Calculated properties

| Crystal | Space group | System | Functional | Result |
|---|---|---|---|---|
| orthorhombic Ta<sub>3</sub>Mn<sub>3</sub>Sb<sub>2</sub> | Pmm2 | biaxially strained by -2.4% in the (010) plane | PBE | first-shell Sb bond distance (max.) 3.007 angstrom; relative change in the (010) interplanar spacing 1.617 % |
| monoclinic ZrTa<sub>2</sub>N<sub>3</sub> | C2/m | uniaxial strain ∥ [001]: -0.75% | PBE | cell parameter a 13.79 angstrom; b lattice parameter 3.181 angstrom; lattice constant c 6.268 angstrom; calculated density 12.28 g/cm^3; average nearest-neighbor distance 2.201 angstrom; shortest Ta nearest-neighbour distance 2.164 angstrom |
| rhombohedral AsAlO<sub>3</sub> | R3m | under 1.5 GPa pressure | r2SCAN | average electron effective mass 0.70 m_0 |
| monoclinic ordered TaPtS<sub>0.5</sub>Se<sub>3.5</sub> | Pm | biaxially strained by +0.75% in the (001) plane | PBE+D3(BJ) | DOS within ~0.4 eV of E<sub>F</sub> 0.360 states/eV per atom; strain energy 1.022 meV atom⁻¹; avg. in-plane stress (+ = tension) 1.108 GPa |